Formula  Symmetry  Case  Functional  Remark  Result
MoSi2  I4/mmm  Fe migration by the interstitial mechanism  optB86b-vdW on r²SCAN geometries  not checked against measurements; may not be converged with the cell's size  transition-state solution energy of Fe, highest saddle, vs. elemental bulk Fe 5.70 eV
IrO2  P42/mnm  In migration by the interstitial mechanism  optB86b-vdW on r²SCAN geometries  not checked against measurements; a structure wasn't relaxed in its final electronic state  transition-state solution energy of In, highest saddle, vs. elemental bulk In 4.52 eV
Nb  Im-3m  iridium interstitial migration  optB86b-vdW on r²SCAN geometries  not checked against measurements  transition-state solution energy of Ir, highest saddle, vs. elemental bulk Ir 2.21 eV
TiB₂  P6/mmm  indium interstitial migration  PBEsol on r²SCAN geometries  not checked against measurements; may not be converged with the cell's size  transition-state solution energy of In, highest saddle, vs. elemental bulk In 16.94 eV
ZrB2  P6/mmm  Mn migration by the interstitial mechanism  RPBE on r²SCAN geometries  not checked against measurements; may not be converged with the cell's size  transition-state solution energy of Mn, highest saddle, vs. elemental bulk Mn 9.11 eV